DFT results

formula & space group & case & theory & remark & result \\
\hline
reaction Ni(Me-amd)2(g) + 2/3 Si3H8(g) → NiSi2(s) + 2 CH3NC(CH3)NCH2(g) + 11/3 H2(g) & - & Me-amd: N,N'-dimethylacetamidinate & CCSD(T) with measured sublimation enthalpies and rev-vdW-DF2's formation energy of the solid & - & reaction enthalpy ΔH at T = 298 K 0.06 eV \\
La3Ir2 & R-3 & r2SCAN structure & LAK + Boltzmann transport with a constant relaxation time & the same calculation in r2SCAN missed its lab check on Hall coefficients for a constant mean free path; the structure isn't fully relaxed & ordinary R$_H$ (B ∥ a, B → 0, 295 K) 0.135 ×10⁻¹⁰ m³/C; weak-field ordinary Hall constant at 295 K for a c-axis field (positive if hole-like) -10.4 ×10⁻¹⁰ m³/C; direction-averaged ordinary low-field Hall coefficient R$_H$ at 295 K (negative for electrons) -3.39 ×10⁻¹⁰ m³/C \\
Zn-Ti co-doped wurtzite GaN with 16.7% Zn and 16.7% Ti on the cation sites & - & (0001) film, biaxial strain ε = -2%, one Ga$_{32}$Zn$_8$Ti$_8$N$_{48}$ quasirandom cell, no domain walls & PBEsol & the same calculation in r2SCAN+rVV10 missed its lab check & piezoelectric strain coefficient d$_{33}$,f of a clamped thin film, normal to the film plane 1.65 pm/V \\
Ta:HfO$_2$, monoclinic P21/c, with Ta on 12.5% and compensating vacancies on 3.12% of the cation sites & - & zero pressure, one Hf$_{27}$Ta$_4$O$_{64}$ SQS & LDA & - & mean static k value at fixed strain 18.1; lowest principal static dielectric constant at constant strain 14.8; ε$_2$^S (static, ε$_1$^S ≤ ε$_2$^S ≤ ε$_3$^S, principal values) 19.0; greatest principal value of the static relative permittivity tensor at zero strain change 20.4 \\
Si & - & boron interstitial, charge -1, C1 but nearly Cs symmetry, local vibrational mode: the highest of 3 & r²SCAN & - & vibrational frequency in the harmonic approximation 819 cm-1; harmonic mode frequency ω (64-site supercell, Brillouin zone sampled at one point) 831 cm-1; ω$_{harm}$ (defect B: ¹¹B → ¹⁰B) 853 cm-1 \\
α-AlF3(01-12) with one added AlF3 unit & - & reaction Al(NH3)* + NH3(g) → Al(NH3)2* at the added Al atom (originally bonded to 5 F), 1.92 nm² cell & RPBE//r2SCAN+rVV10 & not checked against measurements; a state may be metastable & ΔE$_{uptake}$ of the ligand -1.23 eV \\
vacuum-separated Hf$_{0.5}$Zr$_{0.5}$O$_2$ (100) slab containing 8 cation planes and constructed from the tetragonal structure (space group P42/nmc) & - & indexing basis (a, b, c) = (3.6, 3.6, 5.2) Å, interleaved Hf and Zr planes, ε$_∥$ = +3% (biaxial), both faces bare & r2SCAN+rVV10 & not checked against measurements; it may have no barrier to the lower form; only metastable & mean QTAIM charge of the cations in cation plane 1 from the surface (top and bottom averaged) 2.58 e; mean QTAIM charge of the cations in cation plane 2 from the surface (top and bottom averaged) 2.64 e; mean QTAIM charge of the cations in cation plane 3 from the surface (top and bottom averaged) 2.68 e; mean QTAIM charge of the cations in cation plane 4 from the surface (top and bottom averaged) 2.67 e \\
(0001)-oriented wurtzite-type GaN between Ru(0001) electrodes at zero bias & - & 8 cation planes thick, hcp Ru strained to fit the film, abrupt single-domain model & r2SCAN+rVV10 & the same calculation in HSE06 missed its lab check; in GaN, electron barriers came out too high and hole barriers too low & electron barrier height for polarization directed away from the interface 0.98 eV; electron SBH at the interface on the head side of the polarization vector 1.54 eV; depth of the valence-band maximum below the electrode Fermi level (P away from the interface) 1.32 eV; hole injection barrier at the electrode to which the polarization points 0.76 eV \\
the bcc Mo(110) / Mo-terminated A15 Mo3Al(001) junction & - & listed from the bottom up, matched at 14:4 surface cells, strained by up to 2.3%, close-packed rows parallel & PBEsol + Landauer transport & the same calculation in r2SCAN missed its lab check on sharp joins of pure metals; an idealized interface; may not be converged; a lower structure may exist & Sharvin-corrected specific resistance 1.97 fΩ m²; mean electron reflection probability for incidence from the lower Mo 74.7 %; mean electron reflection probability for incidence from the upper Mo$_3$Al 46.0 %; Landauer conductance per unit area 0.3066 ×10¹⁵ S/m² \\
ZrN & Fm-3m, #225 & dissolved Sn, element-rich limits at μ$_i$ = μ$_i$(pure element) or where a vacancy formation energy reaches zero, other compounds neglected & PBEsol on r2SCAN geometries & the same calculation in r2SCAN missed its lab check & activation energy for N-vacancy-mediated diffusion at equilibrium under Zr-rich conditions, referenced to the most stable site 3.92 eV; N-rich equilibrium activation enthalpy of diffusion via V_N, with its most stable site as the zero of energy 12.84 eV \\
non-crystalline In–Ga–Zn oxide with [In]:[Ga]:[Zn] = 1:1:4 & - & Zn atom (neighbours O at 1.94, 1.96, 1.96 and 2.03 Å; nearest metal Zn at 2.64 Å; 3.41 Å from the defect) at an O vacancy (charge +1; the missing O was bonded to 1 Ga and 2 Zn; nearest metals Ga at 1.7 Å, Zn at 1.9 Å, Zn at 2.8 Å, Ga at 3.3 Å and Zn at 3.4 Å) & r²SCAN & a learned potential made the glass; this form is never the stable one in HSE06 & site-projected s spin magnetisation (PAW sphere) -0.002 electrons; α minus β p-electron population in the atom's PAW sphere -0.002 electrons; l = 2 spin population in the atom's PAW augmentation sphere 0.001 electrons \\
(10-10)-oriented LaCl$_3$ surface & - & reaction La(PMe3)* + PMe3(g) → La(PMe3)2* at a top La atom (originally bonded to 8 Cl), in-plane supercell area: 1.96 nm2 & HSE06-D3(BJ)//r2SCAN+rVV10 & not checked against measurements; a state may be metastable & ΔE$_{uptake}$ of the ligand -0.02 eV \\
bare TiN(100) slab & - & MoO2Cl2 adsorbed on a full inhibitor layer of pyridine (bound by pyridine → C5H4N* + ½ H2; 4.5 per nm²), less one molecule per cell,, supercell area 1.78 nm², p$_{gas}$ = 10 Pa & transition-state theory on optB88-vdW//r2SCAN+rVV10 & not checked against measurements; the adsorbed precursor is ionized, so this holds only at about one per cell; with estimated vibrations & log10 θ$_{eq}$ of the intact molecule at 400 °C, neglecting reactions -4.1 \\
Ru(10-11)-mediated conversion of Ru(cyclo[C(CHCH$_3$)CHCHCHCHCH])(1,3-CHD)* to Ru(1,3-CHD)* and cyclo[C(CHCH$_3$)CHCHCHCHCH]* & - & chd: 1,3-cyclohexadiene & optB88-vdW//rev-vdW-DF2 & this method puts whole depositions too far uphill & ΔE of reaction with adsorbates at infinite separation -0.39 eV \\
hydroxylated α-Al2O3(0001), with 15.3 bridging OH per nm² & - & band of the Mo-F stretch of F bonded to Mo (2 modes per cell) at the reacting site before the step O-MoF5* + H2O → O-MoF4(OH)* + HF (earlier: MoF6 binds at O-H and loses F as HF), 1.4 nm² cell & rev-vdW-DF2 & - & average length of the bonds undergoing the stretching vibration 1.870 Å \\
reaction MoO2I2(g) + 2 NH3(g) → Mo(s) + N2(g) + 2 H2O(g) + 2 HI(g) & - & - & rev-vdW-DF2 & this method missed its lab check, putting depositions too far uphill & reaction energy from total electronic energies 2.26 eV; reaction free energy at 200 °C with each gas at 1 bar 0.72 eV; reaction free energy at 300 °C with each gas at 1 bar 0.46 eV; reaction free energy at 400 °C with each gas at 1 bar 0.20 eV \\